When a vanadium atom occupying an aluminum lattice site in sapphire (Al2O3) (charge 0, spin 1, about C3 symmetry, nucleus: Al with 6 O at 1.85 to 1.97 Å, 2.81 Å from the atom with the most spin, mean of 3 alike) is calculated with PBEsol on HSE06 geometries, the quadrupole coupling constant CQ(²⁷Al) is 1.57 MHz and the spin-up minus spin-down electron count in the atom's Voronoi cell is 0.003 electrons.
We ran DD-PBE0 on HSE06 geometries on the complex formed by the nitrogen vacancy and a zirconium atom occupying an aluminum lattice site in AlN (charge +1, spin 1/2, about Cs symmetry, nucleus: Al with 4 N at 1.88 to 1.96 Å, 4.75 Å from the atom with the most spin) and found that its quadrupole coupling constant CQ(²⁷Al) is 6.52 MHz and its spin-up minus spin-down electron count in the atom's Voronoi cell is 0.006 electrons.